Simulation summary

non-crystalline In–Ga–Zn oxide with [In]:[Ga]:[Zn] = 4:1:1, In atom (bonded to 5 O; 3.50 Å from the defect) at an O vacancy holding one H (charge +1; as H on metal; the missing O was bonded to 4 In; nearest metals In at 2.0 Å, In at 2.1 Å, In at 2.2 Å, In at 2.8 Å and In at 3.7 Å) | DFT-r2SCAN (remark: not checked against measurements; a learned potential made the glass; without the cell's charged background, about 0.2 eV higher per unit of positive charge; with the core hole its sign may differ) | initial-state contribution to the In 1s binding energy shift from the average over In atoms in the defect-free film: -0.21 eV | initial-state In 1s core-level binding energy shift relative to the same atom in the defect-free structure: 0.16 eV
Ta (#229), under (110)[1$\bar{1}$0] shear, all other stress components relaxed | DFT-r2SCAN | shear force per unit deformed area at 11.2% shear strain: 4.61 GPa | shear force per unit deformed area at 11.8% shear strain: 4.36 GPa | shear force per unit deformed area at 14% shear strain: 4.59 GPa
amorphous Ga-Zn-O with Ga:Zn = 1:1, H atom (of a hydroxyl; nearest O at 1.008 and 1.51 Å; its O has Ga at 1.90 Å (which has 3 O), Zn at 1.96 Å (4 O)) at interstitial H (charge -1; as a hydroxyl; nearest metals Ga at 2.2 Å, Ga at 2.4 Å, Zn at 2.4 Å, Zn at 2.6 Å and Zn at 2.7 Å) | LAK on r2SCAN geometries (remark: such values missed their lab check, which had only other elements; a learned potential made the glass; metals trap two of the electrons, and in HSE06 such forms are almost never as stable as charge +1; includes a lasting rearrangement of the glass) | nuclear quadrupole coupling constant C_Q of ²H: 0.172 MHz | electric-field-gradient (EFG) asymmetry η: 0.08
clean (0001) surface of ruthenium, tetrakis(dimethylamido)hafnium adsorbed on a full inhibitor layer of hexanethiol (bound by HexSH → C6H13S* + ½ H2; 5.7 per nm²), less one molecule per cell,, surface cell area 1.57 nm² | r2SCAN+rVV10 (remark: not checked against measurements) | non-dissociative adsorption energy (negative if bound): -0.71 eV
the gas-phase dissociative electron attachment e⁻ + SbF5 → SbF4⁻ + F | r2SCAN-D4//ωB97X-D3(BJ) (remark: not checked against measurements) | reaction threshold energy from thermochemistry at 0 K: -0.32 eV
gas-phase dissociation AlMe2(NHMe)⁺ → AlMe(NHMe) + CH3⁺ | ωB97M-V//ωB97X-D3(BJ) (remark: not checked against measurements) | energy change on dissociation at 0 K: 5.22 eV
the reaction SiH3SiHSiH3* → SiH3SiH* + SiH3* on Ni-terminated δ-Ni2Si(100) (axes b < a < c) | harmonic transition-state theory on r2SCAN+rVV10//rev-vdW-DF2 (remark: the same calculation in rev-vdW-DF2 missed its lab check on barriers; a bond is so stretched that an adsorbate may be little more than its pieces; the barrier may be too low, as DFT didn't follow the whole path; only an estimate, as no saddle converged) | log10 of the rate constant of the forward reaction in s⁻¹ at 200 °C: 7.7 | log10 of the rate constant of the forward reaction in s⁻¹ at 300 °C: 8.6 | log10 of the rate constant of the forward reaction in s⁻¹ at 400 °C: 9.2
β-Si$_3$N$_4$, C-H pair (C$_{Si}$–H$_{i}$), charge -3, C1 symmetry, local vibrational mode: the 3rd highest of 3 found about its light atoms, a bend or wag of H across its bond to C | DFT-r2SCAN (remark: further local modes may be missing) | KE(defect H)/KE(mode): 0.80 | fraction of the mode's kinetic energy on one N atom 1.53 Å from the defect C atom: 0.07 | KE(defect C)/KE(mode): 0.07 | fraction of the mode's kinetic energy on one N atom 1.51 Å from the defect C atom: 0.04 | tilt of the defect H atom's oscillation direction away from the c-axis: 31 degrees
aqueous cleavage of the Si-O bond of Si(OH)2F-OSiH3 (a cluster model of SiO2) by water (helped by acetic acid), explicit solvation by 3 further H2O, 1 mol dm⁻³ etchant, by an associative mechanism | ωB97M-V/SMD//B3LYP-D4 (remark: this method missed its lab check) | ΔG‡ of TS4 (Si–O bond scission) measured from the separated reactants at 25 °C: 52.9 kJ/mol | ΔG of the product complex vs. separated reactants (25 °C): 22.4 kJ/mol
Cu at the Rh Σ11 (113) symmetric tilt GB with [1$\bar{1}$0] tilt axis (fcc), 1 solute atom per 0.84 nm² | DFT-PBEsol (remark: the same calculation in r2SCAN missed its lab check) | E$_{seg}$ at the most favorable segregation site, relative to a substitutional site in bulk Rh (negative if bound): -0.15 eV
amorphous In-Zn-O with In:Zn = 1:2, Zn atom (neighbours O at 2.00, 2.02, 2.16, 2.25 and 2.25 Å; H at 1.77 Å; nearest metal Zn at 2.88 Å; 1.77 Å from the defect) at an O vacancy holding two H (charge +1; as two H on metals; the missing O was bonded to 2 In and 2 Zn; nearest metals Zn at 1.9 Å, In at 2.1 Å, In at 2.3 Å, Zn at 3.0 Å and Zn at 3.4 Å) | DFT-r2SCAN (remark: a learned potential made the glass; the isotropic part lacks core polarization; this form is never the stable one in HSE06) | isotropic part of the ⁶⁷Zn hyperfine interaction: -21.3 MHz | principal ⁶⁷Zn hyperfine coupling constant of smallest magnitude: -6.1 MHz | ⁶⁷Zn hyperfine coupling A$_{yy}$ (intermediate-magnitude principal value): -23.8 MHz | largest-magnitude principal value of the ⁶⁷Zn hyperfine tensor: -34.1 MHz
bare α-Al2O3(0001), ordered monolayer of the carboxylic acid C12H24O3 (R-COOH → RCOO* + H*, R = 11-hydroxyundecyl, H* on a surface anion), 5.11 molecules per nm², 1 per cell | rev-vdW-DF2 (remark: this kind of calculation missed its lab check; such tilts were far too large) | chain tilt angle from the surface normal: 31 degrees
Pb$_2$ZrTiO$_6$ (#160), Hf dopant on a Pb site (Hf$_{Pb}$), 3a site, CN = 9 (O), d$_{avg}$ = 2.77 Å | DFT-HSE06 (remark: a lower state may be missing) | ZPL (h⁺ capture at q = +1): 3.05 eV | relaxation energy E$_{rel}$ (hole capture, initial charge +1): 0.98 eV | average phonon energy for hole capture in charge state +1: 75 meV | lower bound on the electron–phonon coupling strength (Huang–Rhys S) for hole capture at defect charge +1: 13.2 | classical activation energy for non-radiative capture of a hole by the defect with charge +1: 1.08 eV | luminescence band maximum for radiative capture of a hole by the defect with charge +1: 2.06 eV
near-surface H out-diffusion in Mo(110), the most weakly bound atom of an adsorbed layer of 14.3 H atoms/nm² (8 per cell), with the others left on the surface, from its most stable site 2.15 to 4.3 Å deep to that up to 2.15 Å deep, no tunneling | RPBE + harmonic transition-state theory on rescaled rev-vdW-DF2 geometries and vibrations (remark: not checked against measurements) | log₁₀ rate constant (s⁻¹) at 200 °C: 10.4 | log₁₀ rate constant (s⁻¹) at 300 °C: 11.0 | log₁₀ rate constant (s⁻¹) at 400 °C: 11.3
reaction TiCpCl2* → TiCpCl* + Cl* on Si-terminated C49-TiSi2(021) (axes a < c < b) | RPBE//rev-vdW-DF2 (remark: this method puts whole depositions too far uphill; the surface itself rearranges) | ΔE of reaction with adsorbates at infinite separation: -0.10 eV
three-coordinated Si defect (2 × Si, 1 × O neighbors) near the interface of Si(001) with HfO$_2$, interface 1 (HfO$_2$ on the upper Si(001) face), 0.5 Å into the Si | DFT-HSE06 (remark: one site in one model; shallow levels aren't counted) | q(E$_F$ = E$_{VBM}$), Si: 1 e | stable charge q with the Fermi energy at the bottom of the Si conduction band: -1 e
amorphous In-Ga-O with In:Ga = 1:5, O atom (bonded to 3 In at 2.06 to 2.09 Å), defect-free, melt-quenched sample 1 | HSE06 on r2SCAN geometries (remark: such values missed their lab check; a learned potential made the glass) | C_Q(¹⁷O): 5.96 MHz
dried amorphous SiO2, with strained, exposed Si and 1.4 free OH per nm², N atom (bonded to H, C and N) of intact adsorbed 1,2,4-triazole, coverage 0.69 per nm² | r2SCAN on r2SCAN+rVV10 geometries (remark: one small patch, and a learned potential made the glass; the surface is metastable, as it has a lower form) | initial-state Bader charge of N (no core hole): -0.89 e
trigonal Te (#152), B interstitial defect (B$_{i}$) | r2SCAN+rVV10 (remark: this charge state isn't settled) | Q$_{Bader}$(B), q = +3: -0.02 e
zinc blende GaAs, O-vacancy pair (O$_{As}$–V$_{Ga}$), charge 0, spin 1, about Cs symmetry, nucleus: As with 4 Ga at 2.45 to 2.47 Å, 4.09 Å from the atom with the most spin, mean of 2 alike | r2SCAN on HSE06 geometries | C$_Q$(⁷⁵As): 8.95 MHz | Voronoi atomic spin population ρ: 0.039 electrons
one Bi atom on free-standing monolayer 1H-MoS2 with Nb in place of one Mo | r2SCAN+rVV10 (remark: this method missed its lab check) | binding strength at the deepest site, measured from the isolated atom (positive if bound): 1.37 eV | penetration transition-state energy vs. free atom: 6.45 eV | formation energy at the most stable site, referenced to bulk Bi: 1.17 eV | energy of the penetration transition state referenced to bulk Bi: 8.99 eV | ΔE at the most stable site, relative to an adatom on the defect-free sheet: -1.05 eV | relative energy of the pass-through transition state (zero: adatom on pristine sheet): 6.77 eV
gas-phase reaction HfCl4 + SiH3OH → Hf(OSiH3)Cl3 + HCl, second reactant: a molecular model of a lone silanol, in its smallest model; surface modeled: silica | r2SCAN-D4//ωB97X-D3(BJ) (remark: not checked against measurements) | 298 K reaction enthalpy: -12.0 kJ/mol
the reaction AlF* → Al* + F* on Al/Rh-terminated RhAl(110) | harmonic transition-state theory on optB88-vdW//rev-vdW-DF2 (remark: the same calculation in rev-vdW-DF2 missed its lab check on barriers) | log10 of the rate constant of the forward reaction in s⁻¹ at 200 °C: -3.3 | log10 of the rate constant of the forward reaction in s⁻¹ at 300 °C: -0.5 | log10 of the rate constant of the forward reaction in s⁻¹ at 400 °C: 1.4 | log10 of the reverse rate coefficient in s⁻¹ per surface site at 300 °C, for unit coverages of the reacting species: 11.1 | log10 of the reactive sticking coefficient at 300 °C: 0.0
CHCCH adsorbed on Si-terminated CoSi2(111) | rev-vdW-DF2 (remark: this method missed its lab check) | formation energy (reference species: CH$_4$(g), H$_2$(g)): 4.24 eV